Within PET-OMat-S+D3(BJ) (machine-learned potential), triclinic Cu₄SnGeS₆ in P1, triclinic (superlattice with 2/2 periodicity) is found to have a formation energy per atom of -0.39 eV atom⁻¹.
Within PBEsol, monoclinic TiCoNiAl₂ intermetallic in Pc, monoclinic (superlattice with 2/2 periodicity) is found to have a formation energy per atom of -0.23 eV atom⁻¹.
orthorhombic cobalt aluminum germanide Co₆Al₅Ge in Cmmm, orthorhombic was studied in MACE-MPA-0 (machine-learned potential), where its formation energy per atom equals -0.54 eV atom⁻¹.
Within r2SCAN, rhombohedral gadolinium iridium rhodium carbide Gd₂Ir₃Rh₃C₂ in R3̄m, rhombohedral (superlattice with 2/2 periodicity) (remark: doubtful: it includes the strain energy of another functional's geometry) is found to have a formation energy per atom of -0.38 eV atom⁻¹.